- MoReWS6, ultrathin sheet: RPBE (remark: doubtful: the cell and its end members may not have kept one structure) mixing energy relative to isostructural WMo2S6 and WRe2S6 sheets 3.616 meV atom⁻¹